Relaxed structures from a DFT study of these cases:
- HfCl4 adsorbed on a full inhibitor layer of aniline (bound by aniline → C6H6N* + ½ H2; 3.9 per nm²) on bare cubic TaN(100), distorted
- the reaction HfCl4 → HfCl3* + Cl* at a full inhibitor layer of aniline (bound by aniline → C6H6N* + ½ H2; 3.9 per nm²) on bare cubic TaN(100), distorted
- the reaction [C6H6N]* + HfCl4 → Cl* + [C6H6N]HfCl3* at a full inhibitor layer of aniline (bound by aniline → C6H6N* + ½ H2; 3.9 per nm²) on bare cubic TaN(100), distorted
- HfCl4 adsorbed on a full inhibitor layer of aniline (bound by aniline → C6H6N* + ½ H2; 3.9 per nm²), less one molecule per cell, on bare cubic TaN(100), distorted
- the reaction HfCl4 → HfCl3* + Cl* at a full inhibitor layer of aniline (bound by aniline → C6H6N* + ½ H2; 3.9 per nm²), less one molecule per cell, on bare cubic TaN(100), distorted

They can include metastable forms and reference structures, such as a clean host or a free molecule. Learned potentials proposed many of the starting structures, and made any amorphous part.

A slab (C30Cl4H30HfN53Ta48), relaxed in r2SCAN+rVV10 with the first 32 atoms held:
166
Lattice="12.4087 0 0 0 12.4087 0 0 0 25" pbc="T T F"
N 0 0 6
N 3.102 0 6
N 6.204 0 6
N 9.306 0 6
Ta 1.551 1.551 6
Ta 4.653 1.551 6
Ta 7.755 1.551 6
Ta 10.858 1.551 6
N 0 3.102 6
N 3.102 3.102 6
N 6.204 3.102 6
N 9.306 3.102 6
Ta 1.551 4.653 6
Ta 4.653 4.653 6
Ta 7.755 4.653 6
Ta 10.858 4.653 6
N 0 6.204 6
N 3.102 6.204 6
N 6.204 6.204 6
N 9.306 6.204 6
Ta 1.551 7.755 6
Ta 4.653 7.755 6
Ta 7.755 7.755 6
Ta 10.858 7.755 6
N 0 9.306 6
N 3.102 9.306 6
N 6.204 9.306 6
N 9.306 9.306 6
Ta 1.551 10.858 6
Ta 4.653 10.858 6
Ta 7.755 10.858 6
Ta 10.858 10.858 6
N 7.772 4.476 8.05
N 10.879 4.843 8.044
N 4.664 11.06 8.043
N 4.692 1.367 8.082
N 10.857 1.359 8.108
N 1.528 1.715 8.07
N 7.749 1.729 8.053
N 1.532 4.483 8.077
N 4.6 4.835 8.068
N 4.651 7.585 8.072
N 10.841 7.591 8.064
N 7.749 7.91 8.103
N 1.573 7.973 8.053
N 1.54 10.707 8.06
N 7.769 10.666 8.058
N 10.872 11.054 8.076
Ta 3.254 3.091 8.177
Ta 6.036 3.142 8.154
Ta 9.477 3.095 8.193
Ta 12.199 3.071 8.158
Ta 6.313 6.169 8.248
Ta 9.17 6.195 8.249
Ta 0.168 6.256 8.183
Ta 3.275 9.318 8.204
Ta 6.026 9.319 8.171
Ta 9.477 9.331 8.205
Ta 12.24 9.327 8.178
Ta 2.934 12.402 8.237
Ta 6.416 12.382 8.168
Ta 9.171 0.003 8.277
Ta 2.959 6.235 8.257
Ta 0.153 0.014 8.381
Ta 4.574 1.631 10.151
Ta 10.839 4.591 10.233
Ta 1.65 4.735 10.167
Ta 7.755 7.711 10.182
Ta 4.632 10.825 10.244
N 6.137 0.011 10.344
Ta 7.78 1.452 10.263
Ta 1.609 1.577 10.276
N 6.243 3.027 10.337
N 0.063 3.127 10.327
Ta 7.703 4.711 10.254
Ta 1.501 7.708 10.263
Ta 10.905 7.693 10.344
Ta 10.793 10.735 10.299
Ta 1.65 10.881 10.277
N 9.199 3.14 10.382
N 3.113 3.186 10.433
Ta 4.764 4.657 10.393
N 0.015 6.112 10.416
Ta 4.629 7.847 10.418
N 0.038 9.309 10.365
N 3.041 9.285 10.41
N 6.257 9.327 10.389
Ta 7.807 10.931 10.352
N 3.178 0.043 10.503
N 9.399 0.006 10.528
Ta 10.802 1.624 10.475
N 3.144 6.215 10.55
N 9.313 6.192 10.513
N 6.181 6.298 10.531
N 9.258 9.23 10.451
N 12.405 0.003 10.628
H 12.268 4.345 12.395
N 11.246 4.416 12.447
N 7.439 1.287 12.485
N 7.562 4.797 12.516
N 1.269 7.723 12.505
N 4.653 10.696 12.471
C 10.602 2.023 12.636
C 5.137 4.231 12.572
C 11.173 7.536 12.552
C 4.492 8.217 12.615
C 7.635 11.2 12.553
H 6.618 1.859 12.692
H 7.603 5.804 12.684
H 1.575 8.673 12.746
H 5.607 10.995 12.701
Hf 12.184 0.176 12.841
Cl 1.617 1.837 12.801
Cl 10.856 10.491 12.813
Cl 1.68 10.887 12.786
H 4.037 11.428 12.826
H 8.218 1.782 12.931
H 11.059 5.304 12.918
H 1.991 7.131 12.92
H 9.068 7.381 12.937
H 3.09 3.762 12.971
H 8.405 4.423 12.956
H 7.866 9.105 12.964
H 4.341 6.138 13.088
C 7.322 0.002 13.194
H 9.71 0.122 13.199
C 10.765 3.311 13.243
C 6.382 4.285 13.222
C 0.001 7.509 13.218
C 4.401 9.472 13.227
C 4.086 3.782 13.391
C 10.056 7.371 13.393
C 7.63 10.073 13.397
C 4.298 7.135 13.492
C 10.104 1.057 13.587
C 6.945 0.072 14.533
C 10.459 3.592 14.559
C 6.567 3.922 14.553
C 0.109 7.35 14.6
C 4.083 9.64 14.574
C 4.242 3.387 14.716
C 7.319 10.125 14.749
C 10.134 7.227 14.772
C 4.016 7.271 14.847
C 9.808 1.332 14.936
H 10.61 4.603 14.923
H 6.682 1.033 14.964
H 7.556 3.996 14.998
H 3.989 10.643 14.977
H 1.093 7.362 15.06
Cl 0.257 0.027 15.231
H 3.384 3.03 15.276
C 5.497 3.455 15.307
H 7.324 9.219 15.343
C 6.942 11.335 15.318
C 9.985 2.595 15.433
H 9.23 7.126 15.364
C 11.382 7.214 15.386
C 3.886 8.541 15.395
H 3.879 6.383 15.457
H 9.447 0.526 15.562
H 5.644 3.163 16.34
H 3.634 8.682 16.44
H 6.651 11.391 16.36
H 9.792 2.827 16.473
H 11.473 7.106 16.459

A slab (C30Cl4H30HfN53Ta48), relaxed in r2SCAN+rVV10 with the first 32 atoms held:
166
Lattice="12.4087 0 0 0 12.4087 0 0 0 25" pbc="T T F"
N 0 0 6
N 3.102 0 6
N 6.204 0 6
N 9.306 0 6
Ta 1.551 1.551 6
Ta 4.653 1.551 6
Ta 7.755 1.551 6
Ta 10.858 1.551 6
N 0 3.102 6
N 3.102 3.102 6
N 6.204 3.102 6
N 9.306 3.102 6
Ta 1.551 4.653 6
Ta 4.653 4.653 6
Ta 7.755 4.653 6
Ta 10.858 4.653 6
N 0 6.204 6
N 3.102 6.204 6
N 6.204 6.204 6
N 9.306 6.204 6
Ta 1.551 7.755 6
Ta 4.653 7.755 6
Ta 7.755 7.755 6
Ta 10.858 7.755 6
N 0 9.306 6
N 3.102 9.306 6
N 6.204 9.306 6
N 9.306 9.306 6
Ta 1.551 10.858 6
Ta 4.653 10.858 6
Ta 7.755 10.858 6
Ta 10.858 10.858 6
N 7.756 1.729 8.046
N 10.889 4.844 8.038
N 4.672 11.059 8.03
N 4.688 1.373 8.087
N 10.879 1.361 8.111
N 1.545 1.737 8.082
N 1.534 4.49 8.076
N 7.766 4.467 8.051
N 4.631 4.835 8.068
N 4.664 7.581 8.074
N 10.825 7.593 8.066
N 7.772 7.92 8.107
N 1.598 7.97 8.055
N 1.554 10.694 8.058
N 7.769 10.676 8.064
N 10.901 11.05 8.075
Ta 2.942 0.012 8.214
Ta 3.284 3.092 8.195
Ta 6.029 3.125 8.189
Ta 9.482 3.094 8.172
Ta 12.208 3.076 8.168
Ta 2.97 6.228 8.231
Ta 9.16 6.191 8.199
Ta 0.168 6.265 8.198
Ta 3.297 9.315 8.183
Ta 6.039 9.318 8.203
Ta 9.477 9.344 8.2
Ta 12.258 9.308 8.195
Ta 6.415 12.396 8.159
Ta 0.18 0.015 8.327
Ta 9.185 0.007 8.262
Ta 6.329 6.178 8.258
Ta 10.835 4.594 10.221
Ta 1.647 4.727 10.16
Ta 7.675 4.702 10.249
Ta 7.723 7.711 10.183
Ta 4.701 10.813 10.228
N 6.189 0.002 10.319
Ta 7.82 1.455 10.264
Ta 1.635 1.615 10.283
Ta 4.579 1.597 10.311
N 0.071 3.141 10.334
Ta 1.48 7.719 10.264
Ta 10.942 7.713 10.345
Ta 10.812 10.689 10.279
Ta 1.668 10.88 10.254
Ta 7.83 10.915 10.348
N 6.252 3.033 10.362
N 9.195 3.165 10.37
Ta 4.751 4.67 10.407
N 0.019 6.102 10.428
Ta 4.659 7.856 10.439
N 9.274 9.206 10.442
N 0.071 9.327 10.398
N 3.068 9.292 10.385
N 6.297 9.325 10.435
N 3.164 12.402 10.418
N 12.403 0.013 10.486
Ta 10.778 1.659 10.478
N 3.121 3.207 10.456
N 3.137 6.24 10.524
N 9.308 6.205 10.457
N 6.175 6.29 10.543
N 9.433 12.391 10.504
N 11.17 4.478 12.432
H 12.185 4.625 12.428
N 4.764 10.74 12.427
Hf 12.224 0.164 12.537
N 7.657 1.275 12.484
N 7.563 4.734 12.508
N 1.266 7.758 12.509
C 10.677 2.039 12.642
C 5.083 4.408 12.598
C 11.182 7.546 12.554
C 4.493 8.289 12.635
H 5.737 11.016 12.614
C 7.739 11.178 12.553
Cl 4.648 1.354 12.739
H 6.802 1.791 12.731
H 7.802 5.699 12.741
H 1.536 8.724 12.73
Cl 10.926 10.486 12.832
Cl 1.737 10.982 12.848
H 4.222 11.532 12.778
H 8.457 1.791 12.86
Cl 1.51 1.886 12.881
H 8.333 4.186 12.896
H 10.809 5.321 12.888
H 2.013 7.206 12.935
H 9.074 7.4 12.929
H 7.8 9.067 12.946
H 2.993 4.148 13.022
C 7.592 -0.001 13.211
C 6.326 4.395 13.239
H 4.18 6.255 13.173
C 0.007 7.508 13.223
C 4.496 9.56 13.219
H 9.881 0.128 13.341
C 10.897 3.316 13.258
C 10.061 7.367 13.387
C 7.712 10.051 13.398
C 3.992 4.149 13.45
C 4.226 7.258 13.549
C 10.395 1.029 13.66
C 7.375 0.096 14.585
C 10.861 3.551 14.616
C 6.484 4.104 14.594
C 0.114 7.312 14.598
C 4.251 9.787 14.573
C 4.113 3.883 14.804
C 10.137 7.183 14.763
C 7.55 10.124 14.773
C 3.987 7.446 14.906
H 4.271 10.807 14.944
H 7.224 1.075 15.032
H 7.482 4.095 15.029
H 11.029 4.564 14.967
C 10.374 1.264 15.055
H 1.097 7.31 15.061
H 9.231 7.066 15.349
H 3.228 3.675 15.396
C 5.376 3.839 15.384
C 11.384 7.15 15.377
C 3.994 8.731 15.431
H 7.527 9.218 15.367
C 7.362 11.364 15.373
C 10.624 2.517 15.545
H 3.792 6.584 15.536
H 10.114 0.441 15.712
H 5.498 3.611 16.437
H 11.474 7.005 16.448
H 7.193 11.443 16.441
H 3.8 8.912 16.482
H 10.621 2.723 16.608

A slab (C30Cl4H30HfN53Ta48), relaxed in r2SCAN+rVV10 with the first 32 atoms held:
166
Lattice="12.4087 0 0 0 12.4087 0 0 0 25" pbc="T T F"
N 0 0 6
N 3.102 0 6
N 6.204 0 6
N 9.306 0 6
Ta 1.551 1.551 6
Ta 4.653 1.551 6
Ta 7.755 1.551 6
Ta 10.858 1.551 6
N 0 3.102 6
N 3.102 3.102 6
N 6.204 3.102 6
N 9.306 3.102 6
Ta 1.551 4.653 6
Ta 4.653 4.653 6
Ta 7.755 4.653 6
Ta 10.858 4.653 6
N 0 6.204 6
N 3.102 6.204 6
N 6.204 6.204 6
N 9.306 6.204 6
Ta 1.551 7.755 6
Ta 4.653 7.755 6
Ta 7.755 7.755 6
Ta 10.858 7.755 6
N 0 9.306 6
N 3.102 9.306 6
N 6.204 9.306 6
N 9.306 9.306 6
Ta 1.551 10.858 6
Ta 4.653 10.858 6
Ta 7.755 10.858 6
Ta 10.858 10.858 6
N 7.752 1.727 8.048
N 7.769 4.468 8.048
N 10.884 4.843 8.042
N 4.655 11.059 8.031
N 4.673 1.375 8.088
N 10.866 1.362 8.112
N 1.548 1.741 8.081
N 1.532 4.497 8.079
N 4.619 4.834 8.064
N 4.665 7.58 8.078
N 10.822 7.59 8.064
N 7.746 7.914 8.108
N 1.594 7.968 8.053
N 1.546 10.69 8.062
N 7.763 10.678 8.067
N 10.889 11.039 8.091
Ta 6.404 12.397 8.147
Ta 2.932 0.012 8.223
Ta 3.277 3.094 8.206
Ta 6.023 3.124 8.175
Ta 9.473 3.096 8.183
Ta 12.205 3.074 8.156
Ta 6.322 6.167 8.244
Ta 9.164 6.194 8.239
Ta 0.171 6.267 8.166
Ta 3.286 9.307 8.218
Ta 6.024 9.318 8.168
Ta 9.459 9.332 8.23
Ta 12.248 9.301 8.169
Ta 0.172 0.02 8.304
Ta 9.177 0.005 8.273
Ta 2.976 6.235 8.264
Ta 10.815 4.586 10.225
Ta 1.657 4.734 10.165
Ta 7.68 4.696 10.248
Ta 7.762 7.708 10.186
Ta 4.651 10.818 10.226
Ta 7.812 1.445 10.263
Ta 1.614 1.615 10.283
Ta 4.585 1.602 10.308
N 0.062 3.154 10.321
Ta 1.499 7.716 10.257
Ta 10.885 7.718 10.342
Ta 10.772 10.687 10.29
Ta 1.676 10.877 10.252
N 6.182 12.395 10.306
N 3.151 0.019 10.429
N 6.244 3.037 10.354
N 9.179 3.145 10.382
Ta 4.738 4.676 10.399
N 0.008 6.122 10.39
Ta 4.616 7.855 10.449
N 0.043 9.315 10.362
N 3.044 9.291 10.429
N 6.262 9.317 10.386
Ta 7.833 10.907 10.351
Ta 10.784 1.661 10.479
N 3.111 3.197 10.461
N 9.305 6.184 10.506
N 6.182 6.305 10.519
N 9.241 9.207 10.501
N 9.428 12.401 10.517
N 12.396 12.402 10.471
N 3.138 6.233 10.57
N 11.172 4.477 12.433
H 12.187 4.623 12.42
N 4.757 10.74 12.422
Hf 12.223 0.161 12.528
N 7.655 1.269 12.484
N 7.545 4.739 12.507
N 1.246 7.771 12.498
C 10.682 2.04 12.643
C 5.065 4.418 12.59
C 11.158 7.545 12.552
C 4.476 8.291 12.647
H 5.739 10.997 12.587
C 7.732 11.172 12.558
Cl 4.656 1.36 12.738
H 6.805 1.79 12.736
H 7.775 5.708 12.73
H 1.491 8.746 12.705
Cl 10.93 10.482 12.841
Cl 1.737 10.984 12.848
H 4.239 11.542 12.786
H 8.461 1.782 12.851
Cl 1.507 1.883 12.878
H 8.318 4.2 12.902
H 10.815 5.319 12.892
H 2.002 7.242 12.939
H 9.055 7.393 12.949
H 2.974 4.159 13.01
H 7.785 9.061 12.955
C 6.307 4.4 13.233
H 4.156 6.26 13.198
C 12.399 7.506 13.211
C 4.486 9.566 13.223
C 7.587 12.404 13.214
H 9.883 0.128 13.338
C 10.906 3.314 13.26
C 3.972 4.158 13.44
C 10.047 7.36 13.397
C 7.702 10.047 13.405
C 4.208 7.266 13.568
C 10.4 1.028 13.658
C 7.374 0.096 14.588
C 10.876 3.546 14.618
C 6.463 4.105 14.588
C 0.108 7.303 14.585
C 4.251 9.801 14.576
C 4.091 3.886 14.793
C 10.134 7.171 14.771
C 7.544 10.124 14.78
C 3.982 7.463 14.926
H 4.274 10.823 14.942
H 7.228 1.076 15.032
H 7.459 4.094 15.025
H 11.045 4.557 14.974
H 1.095 7.302 15.039
C 10.385 1.258 15.053
H 3.204 3.677 15.383
C 5.352 3.839 15.376
H 9.233 7.052 15.365
C 11.386 7.137 15.374
C 3.997 8.751 15.443
H 7.521 9.219 15.377
C 7.362 11.365 15.379
C 10.642 2.509 15.546
H 3.786 6.605 15.562
H 10.123 0.435 15.708
H 5.473 3.607 16.427
H 11.485 6.989 16.443
H 7.199 11.447 16.447
H 3.815 8.94 16.495
H 10.645 2.713 16.609
